Calculated properties

amorphous InGaZnO4 of low density (4.75 g/cm³), O atom (bonded to 3 In and 1 Zn; 3.98 Å from the defect) at an O vacancy holding two H (charge 0; as two H on metals; the missing O was bonded to 2 In and 1 Ga; nearest metals Ga at 1.7 Å, In at 2.0 Å, In at 2.4 Å, Ga at 3.3 Å and Zn at 3.8 Å)
functional: r2SCAN meta-GGA
remark: not checked against measurements; a learned potential made the glass; with the core hole its sign may differ
O 1s binding energy shift without final-state effects, relative to the O average in the defect-free film: 0.03 eV
O 1s binding energy shift in the initial-state approximation, relative to the same atom without the defect: 0.04 eV